Simulation summary

[r2SCAN] zinc-blende GaAs (F-43m), Re on Ga's site, charge 0, atom: As with 1 Re at 2.40 Å and 3 Ga at 2.48 Å, 2.4 Å from the defect: Bader charge of As (ground state) = -0.55 e, change in the Bader charge of As (from the perfect crystal) = 0.12 e
[r2SCAN on r2SCAN+rVV10 geometries] bare In0.5Ga0.5As(110), surface As atom (bonded to 2 Ga and In, and to O of the adsorbate; 0.6 Å below the adsorbate-free surface's top heavy atom) beside intact adsorbed O3, coverage 0.69 per nm² (remark: the alloy is an ordered stand-in; at best metastable, as a reacted form is lower): Bader charge of As (ground state) = 0.01 e, Bader charge of As (with the core hole, counting its charge) = -0.09 e